## SnNb4Se8 [No. 12]
r²SCAN+rVV10 results
Nb–Se nearest-neighbor distance: 2.56 Å
Sn–Se nearest-neighbor distance: 2.92 Å

## Sc6PdAg5 [No. 65]
DFT (r2SCAN) results
Sc–Pd nearest-neighbor distance: 2.88 Å
Sc–Ag nearest-neighbor distance: 2.91 Å

## BaMg7Al5 [No. 44]
DFT (r2SCAN) results
nearest-neighbour Al–Al distance: 2.82 Å
Mg–Al nearest-neighbor distance: 2.89 Å
nearest-neighbour Mg–Mg distance: 2.92 Å
Ba–Mg nearest-neighbor distance: 3.50 Å

## La2PdPtZn4 [No. 38]
DFT (r2SCAN) results
Pd–Zn nearest-neighbor distance: 2.67 Å
Pt–Zn nearest-neighbor distance: 2.68 Å
La–Pd nearest-neighbor distance: 2.82 Å
La–Pt nearest-neighbor distance: 2.84 Å

## InNb4S8 [No. 194]
DFT (r2SCAN) results
Nb–S nearest-neighbor distance: 2.45 Å
In–S nearest-neighbor distance: 2.63 Å

## Sr8RhCu2 [No. 12]
r²SCAN+rVV10 results
nearest-neighbour Cu–Cu distance: 2.42 Å
Sr–Rh nearest-neighbor distance: 2.88 Å
Sr–Cu nearest-neighbor distance: 3.11 Å

## RhAsS [No. 31]
DFT (r2SCAN) results
As–S nearest-neighbor distance: 2.31 Å
Rh–S nearest-neighbor distance: 2.39 Å

## Ba2Mg(BO3)2 [R-3m]
DFT (r2SCAN) results
B–O nearest-neighbor distance: 1.39 Å
Mg–O nearest-neighbor distance: 2.12 Å
Ba–O nearest-neighbor distance: 2.74 Å

## Pd6ZnAl5 [No. 71]
DFT (r2SCAN) results
Pd–Al nearest-neighbor distance: 2.62 Å
Pd–Zn nearest-neighbor distance: 2.66 Å

## Hf2MnZn [No. 123]
DFT (r2SCAN) results
Hf–Mn nearest-neighbor distance: 2.85 Å
Hf–Zn nearest-neighbor distance: 2.85 Å

## (TeCl3)(AsF6) [No. 14]
r²SCAN+rVV10 results
As–F nearest-neighbor distance: 1.71 Å
Te–Cl nearest-neighbor distance: 2.28 Å

## La6RhPt5 [No. 12]
DFT (r2SCAN) results
La–Rh nearest-neighbor distance: 2.93 Å
La–Pt nearest-neighbor distance: 2.99 Å

## Ta6Nb5Ir [Immm]
DFT (r2SCAN) results
Ta–Ir nearest-neighbor distance: 2.80 Å
Ta–Nb nearest-neighbor distance: 2.81 Å

## Ca2VWO6 [I4/m]
r²SCAN+U results
W–O nearest-neighbor distance: 1.90 Å
V–O nearest-neighbor distance: 1.97 Å
Ca–O nearest-neighbor distance: 2.44 Å

## C10H13ClN4O5S2 [No. 2]
r²SCAN+rVV10 results
H–N nearest-neighbor distance: 1.02 Å
C–H nearest-neighbor distance: 1.08 Å
C–O nearest-neighbor distance: 1.25 Å
C–N nearest-neighbor distance: 1.30 Å
nearest-neighbour C–C distance: 1.38 Å
O–S nearest-neighbor distance: 1.44 Å

## CaGaAs [No. 63]
DFT (r2SCAN) results
nearest-neighbour Ga–Ga distance: 2.55 Å
Ga–As nearest-neighbor distance: 2.58 Å
Ca–As nearest-neighbor distance: 3.02 Å

## TlNiAtO6 [No. 149]
r²SCAN+U results
At–O nearest-neighbor distance: 2.01 Å
Ni–O nearest-neighbor distance: 2.03 Å
Tl–O nearest-neighbor distance: 2.28 Å

## AlNbO4 [No. 30]
DFT (r2SCAN) results
Al–O nearest-neighbor distance: 1.84 Å
Nb–O nearest-neighbor distance: 1.88 Å

## Ti2MoB6 [No. 191]
DFT (r2SCAN) results
nearest-neighbour B–B distance: 1.73 Å
Ti–B nearest-neighbor distance: 2.37 Å
Mo–B nearest-neighbor distance: 2.38 Å

## EuPdSn [No. 62]
DFT (r2SCAN) results
Pd–Sn nearest-neighbor distance: 2.74 Å
Eu–Pd nearest-neighbor distance: 3.09 Å

## NbSI [F-43m]
r²SCAN+rVV10 results
Nb–S nearest-neighbor distance: 2.42 Å
Nb–I nearest-neighbor distance: 3.00 Å

## Sr3CuZn3 [No. 12]
DFT (r2SCAN) results
Cu–Zn nearest-neighbor distance: 2.53 Å
nearest-neighbour Zn–Zn distance: 2.67 Å
Sr–Zn nearest-neighbor distance: 3.19 Å

## cuspidine-type Sr4Si2O7F2
DFT (r2SCAN) results
Si–O nearest-neighbor distance: 1.62 Å
Sr–F nearest-neighbor distance: 2.43 Å
Sr–O nearest-neighbor distance: 2.46 Å

## RbLaMnWO6 [No. 4]
r²SCAN+U results
W–O nearest-neighbor distance: 1.84 Å
Mn–O nearest-neighbor distance: 2.14 Å
La–O nearest-neighbor distance: 2.45 Å
Rb–O nearest-neighbor distance: 2.75 Å